Simulation summary

C on As's site next to Si on Al's site in zinc-blende AlAs (F-43m) (charge 0, C3v symmetry) was studied in PBEsol at r²SCAN's lattice (remark: further local modes may be missing), where its d(C–Si) at the defect (64-atom host supercell, 1 k-point) equals 1.912 Å.